DFT results

hafnium(IV) oxide (HfO2) (#29), complex formed by Hf-site Ta and H at an interstitial site, charge -1, spin 1/2, about C1 symmetry, nucleus: Ta with 1 H at 1.82 Å and 7 O at 2.02 to 2.73 Å, part of the defect and with the most spin by DD-PBE0 on HSE06 geometries (remark: transition-metal guests' couplings missed their lab check; the electron may be partly the host's own; the orbital term is left out, and may be large; the isotropic part lacks core polarization) → ¹⁸¹Ta anisotropic hyperfine parameter b (A∥ = a + 2b) 54.2 MHz